Task: estimate the HISS result for a (110) slab of tetragonal Cu2Mg3Rh (space group P4/mmm) (11.1 Å slab).
Answer: computed band gap 0.0 eV

Q: What does r2SCAN+D3(BJ) give for the (110) surface of ZrV4Ru5 (space group P4/mmm) (8.4 Å film)?
A: The computed band gap is 0.0 eV.